Computed values

[r²SCAN] Ta₂V₂C₃ in C2/m: mean atomic volume = 11.3 A^3/atom
[rev-vdW-DF2] Au4As4SeS3 in P1: ΔH_f = -0.09 eV/atom
[GGA-PBEsol] FeCoNi₃ (010) in Cmcm, 17.3 Å film: total magnetic moment per atom = 1.27 μB per atom
[r²SCAN] UPtGe (100) in Imm2, 8.7 Å film (remark: doubtful: it includes the strain energy of another functional's geometry): surface energy γ = 1.50 J m-2
[GGA-PBEsol] CdAl2S3Se in P1, Cl substituting for Se, 1 in 5: substitution energy E_sub = 1.07 eV
[HSE] SrCuMnGe2 in I-4m2, (100) surface, 6.3 Å film (remark: doubtful): spin polarisation in the vicinity of the Fermi level = 42.85 %
[GGA-PBEsol] BaMg₂Ag₄Zn in R3̄m, neutral vacant silver site (4-fold site), 32-atom cell, from the pure elements: formation enthalpy = 0.35 eV
[GGA-PBEsol] Sr₂IrCu₃Ga₄ in P4̄m2, neutral vacant copper site (4-fold site), 30-atom cell, from the pure elements: formation enthalpy = 0.69 eV
[r²SCAN] Ni₂Ge (dinickel germanide) in P6₃/mmc, scandium dopant on a germanium site, 1 in 12: mean density of states in a window of roughly ±0.4 eV centred on E_F = 0.552 states/eV per atom
[GGA-PBEsol] Ag2GeTe3 in Cmc21, (010) surface, 11.4 Å film: electron affinity (EA) = 4.70 eV
[r2SCAN+D3(BJ)-ATM] Bi₂Se₃O₁₀ in C2/c, arsenic dopant on a selenium site (3-fold site), 1 in 6: net magnetic moment of the simulation cell (spin only) = 1 μ_B, max. atomic spin moment m_s = 0.166 μ_B
[AM05] HfTiPt₂Se₈, niobium dopant on a platinum site (site 1 of 2) in a sheet, 1 in 4: ionization potential (IP) = 4.92 eV
[r²SCAN] Rb₂NiCl₅ (100) in I4mm, 7.0 Å film: max. atomic spin moment m_s = 0.850 μ_B
[GGA-PBEsol] PdAu₂In in I4̄m2, neutral antisite palladium on the indium sublattice, 32-atom cell: mean density of states in a window of roughly ±0.4 eV centred on E_F = 0.349 states/eV per atom
[r²SCAN] CoNiCuSi in F4̄3m, iridium dopant on a cobalt site, 1 in 8 (remark: doubtful): net magnetic moment of the simulation cell (spin only) = 8.885 μ_B, max. atomic spin moment m_s = 1.443 μ_B
[SevenNet-0+D3(BJ) (machine-learned potential)] Hf₂Zr₂S₅Se₃ in Pm, neutral vacant selenium site (site 3 of 3), 24-atom cell, from the pure elements: formation enthalpy = 2.72 eV
[rVV10] CdMn₂Br₆ in P3̄1m: second-order elastic constant C44 = 6.36 GPa, max. atomic spin moment m_s = 4.522 μ_B, VRH Poisson's ratio = 0.306
[DFT-LDA] Ga5NP4 in I-4 (remark: doubtful: it includes the strain energy of another functional's geometry): ΔH_f = -0.38 eV/atom
[r²SCAN] Au₈Ga₂Sb in C2/m (remark: doubtful: it includes the strain energy of another functional's geometry): ΔH_f = -0.02 eV/atom
[SOGGA] Cu3PS2Se2 in Fmm2: mean atomic volume = 18.1 A^3/atom
[vdW-DF-cx] ordered Mg₀.₂₅Zn₀.₇₅Cu in P4/mmm: mean density of states in a window of roughly ±0.4 eV centred on E_F = 0.251 states/eV per atom
[DFT-LDA] LiTlZnSe₂ in P3m1: bulk modulus K = 44 GPa
[r²SCAN] Hf4Pd in I4/mmm: ΔH_f = -0.28 eV/atom
[HSE] Pt₅Al (100) in C2/m, 5.7 Å film (remark: doubtful: it includes the strain energy of another functional's geometry): surface energy γ = 1.63 J m-2
[r²SCAN] CsK3V4N8 in P-4m2 (remark: doubtful): directionally averaged hole effective mass (harmonic mean) = 0.296 m_0
[r²SCAN] fluorite-type americium dioxide, neutral vacant americium site, 24-atom cell (remark: doubtful): mean density of states in a window of roughly ±0.4 eV centred on E_F = 0.455 states/eV per atom, spin polarisation in the vicinity of the Fermi level = 100 %
[r²SCAN] CaPdCd in Pnma, (010) surface, 8.6 Å film: mean nearest-neighbour (NN) spacing = 2.805 Å, distance between the top and bottom atomic planes of the slab = 6.569 Å, min. internuclear distance = 2.724 Å
[OFR2] W3SnS4Se4 in Pm, neutral Se vacancy (site 1 of 4), 24-atom cell, from the pure elements (remark: doubtful: it includes the strain energy of another functional's geometry): formation enthalpy = 0.80 eV
[HISS+SOC] Ir₂Rh₃ (010) in P2₁/m, 3.8 Å film: E_vac − E_F = 5.37 eV
[r2SCAN+D3(BJ)-ATM] La₄AgIn (110) in P4/mmm, 11.1 Å film: surface energy γ = 0.84 J m-2
[SevenNet-0 (machine-learned potential)] IrPd₃ in I4/mmm, neutral antisite iridium on the palladium sublattice (site 1 of 2), 32-atom cell, Ir-rich: formation enthalpy = 0.22 eV
[v2-sregTM] TiAl₅ (100) in C2/m, 11.7 Å film: E_vac − E_F = 4.06 eV